First-principles data

Compound	Symmetry	Case	Functional	Remark	Initial-state Ge 2p BE shift vs. the perfect crystal (avg. of 3 atoms, 3.1 Å from defect center) [eV]	Initial-state Ge 2p BE shift vs. the perfect crystal (avg. of 3 atoms, 3.2 Å from defect center) [eV]	Initial-state Ge 2p BE shift vs. the perfect crystal (avg. of 5 atoms, 4.2 Å from defect center) [eV]	Initial-state Ge 2p core-level binding energy shift relative to the pristine crystal, averaged over 3 atoms at 5.1 Å from the defect center (lower value of 2 inequivalent site types at that distance) [eV]	Germanium 2p initial-state chemical shift in binding energy, referenced to the perfect lattice and averaged over the 3 atoms in the higher-valued of 2 distinct sets lying 5.1 Å from the centre of the defect [eV]
diamond-cubic Ge	Fd-3m	As on Ge's site next to Sn on Ge's site, at the measured lattice, charge +1	r2SCAN	such values missed their lab check; one k-point can split like atoms by about 0.3 eV	0.58	0.11	0.26	0.16	0.22